Calculated properties

[HSE06 (partly with r2SCAN force constants) + T-matrix and Boltzmann transport] 3C-silicon carbide, Pb atom occupying a Si lattice site, neutral defects, 1 × 10²⁰ cm⁻³, 300 K, RTA (remark: the same calculation in r2SCAN missed its lab check; from a small supercell, whose images affect the defect strongly): 50% accumulation frequency of the lattice thermal conductivity = 7.1 THz, phonon mean free path (MFP) at which cumulative κ reaches 50% of the total = 77 nm